* cubic Sc6In2N in Fm-3m, No. 225: DFT (LDA) DOS near E_F (about ±0.2 eV) 0.911 states/eV per atom
* spinel Mg2VO4, silver-on-magnesium substitution (Ag_{Mg}), 1 in 8: v2-sregTM DOS near E_F (about ±0.4 eV) 0.291 states/eV per atom, spin polarization ratio near the Fermi energy 98.59 %, cell spin magnetic moment 3 μB, largest atomic spin magnetic moment 0.890 μB
* IrSbTe in P213, (001) surface, 12.8 Å film: SCAN IP 4.97 eV
* orthorhombic BaCo2Ga5(100) surface in Immm, No. 71, 8.1 Å film: DFT (r2SCAN) surface formation energy 1.15 J/m²
* orthorhombic CuSnO3 in Pmma, No. 51: rev-vdW-DF2 cell volume per atom 11.9 A^3/atom
* tetragonal In3Ga2Te5(001) surface in I4/mmm, No. 139, 15.0 Å film: HSE12 calculated band gap 0.00 eV
* Na2ZnSiSe4 in I-4, (100) surface, 10.0 Å film: DFT (r2SCAN) conduction band minimum below the vacuum level 3.21 eV
* CePtZn in Pnma: r²SCAN+SOC calculated band gap 0.00 eV